First-principles data

At the DFT (PBEsol) level, the (110) facet of rutile MgF2 (space group P4_2/mnm, No. 136) (16.4 Å thin film) shows an electron affinity (EA) of 2.92 eV.

At the DFT (PBEsol) level, the (100) facet of SnGeO4 (space group Cmmm, No. 65) (12.9 Å thin film) shows an electron affinity (EA) of 7.20 eV.